formula & space group & functional & result \\
\hline
ZnInGeAs3 & Cm & r²SCAN+rVV10 & mean phonon frequency 165 cm-1; Debye temperature of the mean phonon frequency 317 K; widest phonon gap 0 cm-1; zero point energy 30.8 meV/atom; isochoric specific heat at 298 K 0.294 J/(g K) \\
L12 TaRh3 & Pm-3m & r²SCAN & mean phonon frequency (Ta) 124 cm-1; mean phonon frequency (Rh) 180 cm-1 \\
MgFeF4 & Cmmm & r²SCAN+U & mean phonon frequency (Mg) 335 cm-1; mean phonon frequency (Fe) 222 cm-1; mean phonon frequency (F) 293 cm-1 \\
K2TlBr3 & Immm & r²SCAN+rVV10 & mean phonon frequency (K) 113 cm-1; mean phonon frequency (Tl) 43 cm-1; mean phonon frequency (Br) 75 cm-1 \\
CrB-type YGe & Cmcm & r²SCAN & mean phonon frequency (Y) 147 cm-1; mean phonon frequency (Ge) 149 cm-1 \\
GaCrSe3 & Pnma & r²SCAN & mean phonon frequency (Ga) 180 cm-1; mean phonon frequency (Cr) 219 cm-1; mean phonon frequency (Se) 155 cm-1 \\
GeV4Te4S4 & F-43m & r²SCAN & mean phonon frequency 193 cm-1; Debye temperature of the mean phonon frequency 370 K; widest phonon gap 42 cm-1; zero point energy 35.9 meV/atom; isochoric specific heat at 298 K 0.325 J/(g K) \\
Ba2ScAlTe5 & Cmc21 & r²SCAN+rVV10 & mean phonon frequency (Ba) 82 cm-1; mean phonon frequency (Sc) 173 cm-1; mean phonon frequency (Al) 268 cm-1; mean phonon frequency (Te) 94 cm-1 \\